Computed values

* B2MnO6Si in R-3: GGA-PBEsol (remark: doubtful) hole effective mass (harmonic mean over directions) 4.152 m0
* Kr in Fm-3m, at 4 GPa: mTASK (remark: doubtful) hole effective mass (harmonic mean over directions) 1.472 m0
* S3Sb4Se2Te in P3m1: rev-vdW-DF2 hole effective mass (harmonic mean over directions) 1.246 m0
* C2H6N10O2 in P-1: optB86b-vdW (remark: doubtful) hole effective mass (harmonic mean over directions) 5.867 m0
* ordered MgSe0.125Te0.875 in Fmm2, -1.5% biaxial strain in the (100) plane: r²SCAN hole effective mass (harmonic mean over directions) 0.508 m0, total energy per atom referenced to zero strain 2.989 meV per atom, average in-plane stress (σ_xx + σ_yy)/2 (tensile > 0) -0.967 GPa
* C8H7BrO2Ru in P-1: r²SCAN+D3(BJ) (remark: doubtful) hole effective mass (harmonic mean over directions) 7.461 m0
* Cs2HgRb2Sb2 in R-3m, -2% biaxial strain in the (0001) plane: r²SCAN hole effective mass (harmonic mean over directions) 1.252 m0, total energy per atom referenced to zero strain 3.208 meV per atom, average in-plane stress (σ_xx + σ_yy)/2 (tensile > 0) -0.477 GPa
* Ge3SiC4 in P-6m2, -2% uniaxial strain along [11-20]: HLE16 hole effective mass (harmonic mean over directions) 1.035 m0
* Al3As2BP2 in Pm: vdW-DF2 (remark: doubtful) hole effective mass (harmonic mean over directions) 0.461 m0
* MgNa2S4Sn in I-42m: BLYP+D3 (remark: doubtful) hole effective mass (harmonic mean over directions) 1.143 m0
* O1-NiO2: LAK (remark: doubtful) hole effective mass (harmonic mean over directions) 3.720 m0
* B6NP5 in Pmm2: GGA-PBEsol hole effective mass (harmonic mean over directions) 0.291 m0
* Al5As4In2P3 in R3m, at 0.5 GPa: GGA-PBEsol hole effective mass (harmonic mean over directions) 0.259 m0
* C10H10O2S2 in C2/c: rVV10 (remark: doubtful) hole effective mass (harmonic mean over directions) 3.453 m0
* YTaN2O in P4mm, at 10 GPa: r²SCAN hole effective mass (harmonic mean over directions) 0.441 m0, G_Hill 73.34 GPa, Young's modulus (Voigt–Reuss–Hill average) 196.3 GPa, stiffness matrix element C11 352.8 GPa, stiffness matrix element C12 159.8 GPa
* Ga2Se2Te in I41md, -1.5% biaxial strain in the (001) plane: SOGGA hole effective mass (harmonic mean over directions) 0.335 m0, total energy per atom referenced to zero strain 2.794 meV per atom, average in-plane stress (σ_xx + σ_yy)/2 (tensile > 0) -1.002 GPa
* CCl2F3I in Cmce, -1.2% uniaxial strain along [001]: r²SCAN+D3(BJ) hole effective mass (harmonic mean over directions) 1.393 m0, total energy per atom referenced to zero strain 0.072 meV per atom, tension-positive uniaxial stress -0.096 GPa
* Li2Lu2PbPd2Si in R3m: r²SCAN hole effective mass (harmonic mean over directions) 0.199 m0, G_Hill 43.16 GPa, Young's modulus (Voigt–Reuss–Hill average) 112.3 GPa, stiffness matrix element C11 166.5 GPa, stiffness matrix element C12 67.40 GPa
* TiSiC2 in P63mc: GGA-PBEsol hole effective mass (harmonic mean over directions) 0.739 m0, G_Hill 76.13 GPa, Young's modulus (Voigt–Reuss–Hill average) 201.0 GPa, stiffness matrix element C11 342.9 GPa, stiffness matrix element C12 124.5 GPa
* Ca2MnSbO6 in C2/m, +1.2% shear strain between [001] and [010]: r²SCAN (remark: not the ground state) hole effective mass (harmonic mean over directions) 1.419 m0, maximum spin magnetic moment on a single atom 3.425 μ_B, total energy per atom referenced to zero strain 0.437 meV per atom, shear stress 0.990 GPa
* Ba2PdTe in R-3m: rMS-RPBEl hole effective mass (harmonic mean over directions) 0.275 m0
* Cu3NbS4 in P-43m, on the lattice of Cu3VS4: GGA-PBEsol hole effective mass (harmonic mean over directions) 0.710 m0
* C2H5O3Re in P21/c, at 3 GPa: r²SCAN+D3(BJ) (remark: doubtful: two programs disagree under rVV10) hole effective mass (harmonic mean over directions) 3.084 m0
* C4H6N2S2Sn in Pmmn, at 4 GPa: rVV10 hole effective mass (harmonic mean over directions) 2.052 m0
* HgZn3S4 in P3m1, +1% biaxial strain in the (0001) plane: r²SCAN hole effective mass (harmonic mean over directions) 0.485 m0, total energy per atom referenced to zero strain 1.665 meV per atom, average in-plane stress (σ_xx + σ_yy)/2 (tensile > 0) 1.252 GPa
* Ba10N4S3Se in P1: GGA-PBEsol hole effective mass (harmonic mean over directions) 2.343 m0, G_Hill 13.16 GPa, Young's modulus (Voigt–Reuss–Hill average) 34.85 GPa, VRH Poisson's ratio 0.324, aggregate compressional wave velocity V_P 3.179 km/s
* BaAgNaSe2 in Cmme, on the lattice of BaAgCuSe2: r²SCAN hole effective mass (harmonic mean over directions) 0.577 m0, G_Hill 21.52 GPa, Young's modulus (Voigt–Reuss–Hill average) 57.44 GPa, VRH Poisson's ratio 0.335, aggregate compressional wave velocity V_P 3.869 km/s
* InS2Sb in R3m, +1.5% biaxial strain in the (0001) plane: rVV10 hole effective mass (harmonic mean over directions) 0.259 m0, total energy per atom referenced to zero strain 2.471 meV per atom, average in-plane stress (σ_xx + σ_yy)/2 (tensile > 0) 0.987 GPa
* C12H12N2Te2 in P-1: rVV10 hole effective mass (harmonic mean over directions) 1.100 m0
* Cs2MgBr2Cl2 in I4/mmm: r²SCAN hole effective mass (harmonic mean over directions) 1.951 m0
* PtS10Sn4 in P-3m1: r²SCAN+rVV10 hole effective mass (harmonic mean over directions) 2.009 m0
* C14H24Pb2 in C2/m: rVV10 (remark: doubtful) hole effective mass (harmonic mean over directions) 3.434 m0